Crystal & Symmetry & System & Method & Result & experiment \\
\hline
PdTeSe & P3m1 & - & r2SCAN+SOC & volume per atom 22.6 Å³ per atom & - \\
Cu2CdSiSSe3 & Cm & +1.6% uniaxial strain along [100] & GGA-PBEsol & computed VBM–CBM gap 0.47 eV & - \\
1T-NbSe$_2$ & - & uniaxially strained by +1.5% along [1$\bar{1}$00] & GFN1-xTB (tight binding) & computed VBM–CBM gap 0.00 eV & unstrained NbSe2 (trigonal prismatic polymorph): band gap = 0 eV (a metal, no gap) \\
K$_2$RbCl$_3$ & P$\bar{3}$m1 & - & GGA-PBEsol & enthalpy of formation -1.98 eV/atom & - \\